Simulation summary

## wolframite-type ferrous molybdate
PET-OMat-S (machine-learned potential) results
bulk modulus B$_{0}$: 120 GPa

## Al$_{3}$Fe$_{4}$Mn (P4/mmm)
DFT (r2SCAN) results
remark: doubtful: it relaxed to a cell whose proportions differ from the given one's by over 8%
magnetization M: 1.49 μ_B/atom